First-principles data

Zn$_{5}$Ca (No. 191), single-crystalline, specularity parameter p = 0, average over crystal orientations | r²SCAN + a Boltzmann size-effect model (remark: not checked against measurements; its bulk resistivity comes from a calculation that missed its lab check) | thin-film resistivity at 295 K (5 nm thick) 25.2 μΩ cm | thin-film resistivity at 295 K (10 nm thick) 18.8 μΩ cm | thin-film resistivity at 295 K (20 nm thick) 15.5 μΩ cm | thin-film resistivity at 295 K (50 nm thick) 13.6 μΩ cm
RuSb (Pnma), (010) top surface, current in that plane and perpendicular to [100], single crystal with fully diffuse surfaces | r²SCAN + a Boltzmann size-effect model (remark: not checked against measurements; its bulk resistivity comes from a calculation that missed its lab check) | thin-film resistivity at 295 K (5 nm thick) 85.4 μΩ cm | thin-film resistivity at 295 K (10 nm thick) 78.6 μΩ cm | thin-film resistivity at 295 K (20 nm thick) 75.0 μΩ cm
half-Heusler BiNiMg, single-crystalline, specularity parameter p = 0, average over crystal orientations | PBEsol + a Boltzmann size-effect model (remark: not checked against measurements; its bulk resistivity comes from a calculation that missed its lab check) | thin-film resistivity at 295 K (5 nm thick) 20.3 μΩ cm | thin-film resistivity at 295 K (10 nm thick) 15.1 μΩ cm | thin-film resistivity at 295 K (20 nm thick) 12.3 μΩ cm | thin-film resistivity at 295 K (50 nm thick) 10.7 μΩ cm
CrB-type tungsten monoboride, single-crystalline, specularity parameter p = 0, average over crystal orientations | PBEsol + a Boltzmann size-effect model (remark: not checked against measurements; its bulk resistivity comes from a calculation that missed its lab check) | thin-film resistivity at 295 K (5 nm thick) 20.5 μΩ cm | thin-film resistivity at 295 K (10 nm thick) 16.8 μΩ cm | thin-film resistivity at 295 K (20 nm thick) 14.9 μΩ cm | thin-film resistivity at 295 K (50 nm thick) 13.9 μΩ cm
ReTi (No. 221), single-crystalline, specularity parameter p = 0, average over crystal orientations | r²SCAN with spin–orbit coupling + a Boltzmann size-effect model (remark: not checked against measurements; its bulk resistivity comes from a calculation that missed its lab check) | thin-film resistivity at 295 K (5 nm thick) 13.1 μΩ cm | thin-film resistivity at 295 K (10 nm thick) 10.0 μΩ cm | thin-film resistivity at 295 K (20 nm thick) 8.39 μΩ cm | thin-film resistivity at 295 K (50 nm thick) 7.43 μΩ cm
half-Heusler NiMgSb (No. 216), single-crystalline, specularity parameter p = 0, average over crystal orientations | r²SCAN with spin–orbit coupling + a Boltzmann size-effect model (remark: not checked against measurements; its bulk resistivity comes from a calculation that missed its lab check) | thin-film resistivity at 295 K (5 nm thick) 19.2 μΩ cm | thin-film resistivity at 295 K (10 nm thick) 14.2 μΩ cm | thin-film resistivity at 295 K (20 nm thick) 11.5 μΩ cm | thin-film resistivity at 295 K (50 nm thick) 9.88 μΩ cm
CsCl-type ruthenium monosilicide (No. 221), single-crystalline, (001) top surface, in-plane current with I ⟂ [100], specularity parameter p = 0 at all surfaces | r²SCAN + a Boltzmann size-effect model (remark: not checked against measurements; its bulk resistivity comes from a calculation that missed its lab check) | thin-film resistivity at 295 K (5 nm thick) 18.4 μΩ cm | thin-film resistivity at 295 K (10 nm thick) 12.0 μΩ cm | thin-film resistivity at 295 K (20 nm thick) 8.28 μΩ cm
C54 titanium digermanide (No. 70), (100) top surface, current along [011], single crystal, fully diffuse surfaces, axes chosen so that a < b < c | r²SCAN + a Boltzmann size-effect model (remark: not checked against measurements; its bulk resistivity comes from a calculation that missed its lab check) | thin-film resistivity at 295 K (5 nm thick) 31.5 μΩ cm | thin-film resistivity at 295 K (10 nm thick) 22.8 μΩ cm | thin-film resistivity at 295 K (20 nm thick) 18.3 μΩ cm
YNi4Si (Cmmm), (011) top surface, current in that plane and perpendicular to [100], single crystal with fully diffuse surfaces, with the a axis shorter than b | r²SCAN + a Boltzmann size-effect model (remark: not checked against measurements; its bulk resistivity comes from a calculation that missed its lab check) | thin-film resistivity at 295 K (5 nm thick) 23.1 μΩ cm | thin-film resistivity at 295 K (10 nm thick) 17.7 μΩ cm | thin-film resistivity at 295 K (20 nm thick) 14.9 μΩ cm
CrB-type ZrAl (Cmcm), (011) top surface, current in that plane and perpendicular to [100], single crystal with fully diffuse surfaces | r²SCAN + a Boltzmann size-effect model (remark: not checked against measurements; its bulk resistivity comes from a calculation that missed its lab check) | thin-film resistivity at 295 K (5 nm thick) 68.7 μΩ cm | thin-film resistivity at 295 K (10 nm thick) 58.8 μΩ cm | thin-film resistivity at 295 K (20 nm thick) 53.7 μΩ cm
ε-SnCu$_{3}$ (No. 59), upper face (001), I parallel to the (001) plane and ⊥ [100], single grain, diffuse surfaces (p = 0), lattice parameters with a less than b | r²SCAN + a Boltzmann size-effect model (remark: not checked against measurements; its bulk resistivity comes from a calculation that missed its lab check) | thin-film resistivity at 295 K (5 nm thick) 13.6 μΩ cm | thin-film resistivity at 295 K (10 nm thick) 10.2 μΩ cm | thin-film resistivity at 295 K (20 nm thick) 8.22 μΩ cm
InCuPt$_{2}$ (No. 123), (001)-oriented single crystal, current direction [100], completely diffuse boundary scattering at the surfaces | r²SCAN + a Boltzmann size-effect model (remark: not checked against measurements; its bulk resistivity comes from a calculation that missed its lab check) | thin-film resistivity at 295 K (5 nm thick) 24.6 μΩ cm | thin-film resistivity at 295 K (10 nm thick) 17.9 μΩ cm | thin-film resistivity at 295 K (20 nm thick) 13.8 μΩ cm
Ag$_{5}$Ba (No. 191), single-crystalline, specularity parameter p = 0, average over crystal orientations | r²SCAN with spin–orbit coupling + a Boltzmann size-effect model (remark: not checked against measurements; its bulk resistivity comes from a calculation that missed its lab check) | thin-film resistivity at 295 K (5 nm thick) 50.4 μΩ cm | thin-film resistivity at 295 K (10 nm thick) 40.4 μΩ cm | thin-film resistivity at 295 K (20 nm thick) 35.3 μΩ cm | thin-film resistivity at 295 K (50 nm thick) 32.4 μΩ cm
B20 AlPt (No. 198), single-crystalline, (111) top surface, in-plane current with I ⟂ [10$\bar{1}$], specularity parameter p = 0 at all surfaces | r²SCAN + a Boltzmann size-effect model (remark: not checked against measurements; its bulk resistivity comes from a calculation that missed its lab check; leaves out conduction by topological surface states) | thin-film resistivity at 295 K (5 nm thick) 60.2 μΩ cm | thin-film resistivity at 295 K (10 nm thick) 42.1 μΩ cm | thin-film resistivity at 295 K (20 nm thick) 32.1 μΩ cm
hcp ruthenium metal (No. 194), single-crystalline, (0001) top surface, in-plane current with I ⟂ [11$\bar{2}$0], specularity parameter p = 0 at all surfaces | r²SCAN + a Boltzmann size-effect model | thin-film resistivity at 295 K (5 nm thick) 10.6 μΩ cm | thin-film resistivity at 295 K (10 nm thick) 8.93 μΩ cm | thin-film resistivity at 295 K (20 nm thick) 7.97 μΩ cm
alpha-titanium silicocarbide, single-crystalline, specularity parameter p = 0, average over crystal orientations | PBEsol + a Boltzmann size-effect model (remark: not checked against measurements; its bulk resistivity comes from a calculation that missed its lab check) | thin-film resistivity at 295 K (5 nm thick) 31.2 μΩ cm | thin-film resistivity at 295 K (10 nm thick) 23.6 μΩ cm | thin-film resistivity at 295 K (20 nm thick) 19.5 μΩ cm | thin-film resistivity at 295 K (50 nm thick) 17.1 μΩ cm
B19 RhMo, single-crystalline, (111) top surface, in-plane current with I ⟂ [1$\bar{1}$0], specularity parameter p = 0 at all surfaces | PBEsol + a Boltzmann size-effect model (remark: not checked against measurements; its bulk resistivity comes from a calculation that missed its lab check; the lattice has imaginary phonons at 295 K in one or more functionals) | thin-film resistivity at 295 K (5 nm thick) 17.8 μΩ cm | thin-film resistivity at 295 K (10 nm thick) 14.4 μΩ cm | thin-film resistivity at 295 K (20 nm thick) 12.6 μΩ cm
InCu$_{4}$Ca (No. 216), single-crystalline, specularity parameter p = 0, average over crystal orientations | RPBE + a Boltzmann size-effect model (remark: not checked against measurements; its bulk resistivity comes from a calculation that missed its lab check) | thin-film resistivity at 295 K (5 nm thick) 27.4 μΩ cm | thin-film resistivity at 295 K (10 nm thick) 21.3 μΩ cm | thin-film resistivity at 295 K (20 nm thick) 18.1 μΩ cm | thin-film resistivity at 295 K (50 nm thick) 16.3 μΩ cm
Ni$_{3}$Mg$_{2}$Si Laves phase, single-crystalline, (11$\bar{2}$0) top surface, in-plane current with I ⟂ [1$\bar{1}$0$\bar{1}$], specularity parameter p = 0 at all surfaces | r²SCAN + a Boltzmann size-effect model (remark: not checked against measurements; its bulk resistivity comes from a calculation that missed its lab check) | thin-film resistivity at 295 K (5 nm thick) 39.9 μΩ cm | thin-film resistivity at 295 K (10 nm thick) 28.5 μΩ cm | thin-film resistivity at 295 K (20 nm thick) 22.5 μΩ cm
AlB2-type NbB2 (P6/mmm), averaged over orientations, single crystal with fully diffuse surfaces | r²SCAN with spin–orbit coupling + a Boltzmann size-effect model (remark: not checked against measurements; its bulk resistivity comes from a calculation that missed its lab check) | thin-film resistivity at 295 K (5 nm thick) 15.8 μΩ cm | thin-film resistivity at 295 K (10 nm thick) 12.8 μΩ cm | thin-film resistivity at 295 K (20 nm thick) 11.3 μΩ cm | thin-film resistivity at 295 K (50 nm thick) 10.4 μΩ cm
CuMg$_{2}$ (No. 70), (111) top surface, current along [1$\bar{1}$0], single crystal, fully diffuse surfaces, axes chosen so that a < b < c | r²SCAN + a Boltzmann size-effect model (remark: not checked against measurements; its bulk resistivity comes from a calculation that missed its lab check) | thin-film resistivity at 295 K (5 nm thick) 16.3 μΩ cm | thin-film resistivity at 295 K (10 nm thick) 11.9 μΩ cm | thin-film resistivity at 295 K (20 nm thick) 9.32 μΩ cm
Heusler MgNi2In (Fm-3m), (001) top surface, current in that plane and perpendicular to [110], single crystal with fully diffuse surfaces | r²SCAN + a Boltzmann size-effect model (remark: not checked against measurements; its bulk resistivity comes from a calculation that missed its lab check) | thin-film resistivity at 295 K (5 nm thick) 15.6 μΩ cm | thin-film resistivity at 295 K (10 nm thick) 11.5 μΩ cm | thin-film resistivity at 295 K (20 nm thick) 9.02 μΩ cm
Li2RhAl (F-43m), averaged over orientations, single crystal with fully diffuse surfaces | RPBE + a Boltzmann size-effect model (remark: not checked against measurements; its bulk resistivity comes from a calculation that missed its lab check) | thin-film resistivity at 295 K (5 nm thick) 16.7 μΩ cm | thin-film resistivity at 295 K (10 nm thick) 12.3 μΩ cm | thin-film resistivity at 295 K (20 nm thick) 9.90 μΩ cm | thin-film resistivity at 295 K (50 nm thick) 8.45 μΩ cm
Ni$_{2}$LuSi$_{2}$ (No. 139), (001)-oriented single crystal, current direction [100], completely diffuse boundary scattering at the surfaces | r²SCAN + a Boltzmann size-effect model (remark: not checked against measurements; its bulk resistivity comes from a calculation that missed its lab check) | thin-film resistivity at 295 K (5 nm thick) 32.3 μΩ cm | thin-film resistivity at 295 K (10 nm thick) 26.8 μΩ cm | thin-film resistivity at 295 K (20 nm thick) 23.7 μΩ cm
Cu$_{4}$MgY (No. 216), single-crystalline, (111) top surface, in-plane current with I ⟂ [10$\bar{1}$], specularity parameter p = 0 at all surfaces | r²SCAN + a Boltzmann size-effect model (remark: not checked against measurements; its bulk resistivity comes from a calculation that missed its lab check) | thin-film resistivity at 295 K (5 nm thick) 27.1 μΩ cm | thin-film resistivity at 295 K (10 nm thick) 20.0 μΩ cm | thin-film resistivity at 295 K (20 nm thick) 16.5 μΩ cm
B2 AgMg (No. 221), (001)-oriented single crystal, current direction [100], completely diffuse boundary scattering at the surfaces | r²SCAN + a Boltzmann size-effect model (remark: not checked against measurements; its bulk resistivity comes from a calculation that missed its lab check) | thin-film resistivity at 295 K (5 nm thick) 11.6 μΩ cm | thin-film resistivity at 295 K (10 nm thick) 7.89 μΩ cm | thin-film resistivity at 295 K (20 nm thick) 5.85 μΩ cm
LiRuIn2 (Fm-3m), (110) top surface, current in that plane and perpendicular to [1-10], single crystal with fully diffuse surfaces | r²SCAN + a Boltzmann size-effect model (remark: not checked against measurements; its bulk resistivity comes from a calculation that missed its lab check) | thin-film resistivity at 295 K (5 nm thick) 21.6 μΩ cm | thin-film resistivity at 295 K (10 nm thick) 16.5 μΩ cm | thin-film resistivity at 295 K (20 nm thick) 13.8 μΩ cm
L10 CuAu (P4/mmm), (110) top surface, current along [001], single crystal with fully diffuse surfaces | RPBE + a Boltzmann size-effect model (remark: not checked against measurements; its bulk resistivity comes from a calculation that missed its lab check; the lattice has imaginary phonons at 295 K in one or more functionals) | thin-film resistivity at 295 K (5 nm thick) 9.54 μΩ cm | thin-film resistivity at 295 K (10 nm thick) 7.05 μΩ cm | thin-film resistivity at 295 K (20 nm thick) 5.50 μΩ cm
B2 ruthenium monoaluminide (No. 221), single-crystalline, specularity parameter p = 0, average over crystal orientations | r²SCAN with spin–orbit coupling + a Boltzmann size-effect model (remark: not checked against measurements; its bulk resistivity comes from a calculation that missed its lab check) | thin-film resistivity at 295 K (5 nm thick) 12.7 μΩ cm | thin-film resistivity at 295 K (10 nm thick) 9.83 μΩ cm | thin-film resistivity at 295 K (20 nm thick) 8.32 μΩ cm | thin-film resistivity at 295 K (50 nm thick) 7.45 μΩ cm
L12 Cu$_{3}$Pd (No. 221), single-crystalline, (111) top surface, in-plane current with I ⟂ [10$\bar{1}$], specularity parameter p = 0 at all surfaces | r²SCAN + a Boltzmann size-effect model (remark: not checked against measurements; its bulk resistivity comes from a calculation that missed its lab check) | thin-film resistivity at 295 K (5 nm thick) 10.5 μΩ cm | thin-film resistivity at 295 K (10 nm thick) 6.78 μΩ cm | thin-film resistivity at 295 K (20 nm thick) 4.81 μΩ cm
NiMgGe (No. 62), single-crystalline, (101) top surface, in-plane current with I ⟂ [010], specularity parameter p = 0 at all surfaces | r²SCAN + a Boltzmann size-effect model (remark: not checked against measurements; its bulk resistivity comes from a calculation that missed its lab check) | thin-film resistivity at 295 K (5 nm thick) 46.8 μΩ cm | thin-film resistivity at 295 K (10 nm thick) 35.1 μΩ cm | thin-film resistivity at 295 K (20 nm thick) 29.0 μΩ cm
hcp osmium, single-crystalline, specularity parameter p = 0, average over crystal orientations | r²SCAN with spin–orbit coupling + a Boltzmann size-effect model | thin-film resistivity at 295 K (5 nm thick) 14.5 μΩ cm | thin-film resistivity at 295 K (10 nm thick) 11.4 μΩ cm | thin-film resistivity at 295 K (20 nm thick) 9.83 μΩ cm | thin-film resistivity at 295 K (50 nm thick) 8.96 μΩ cm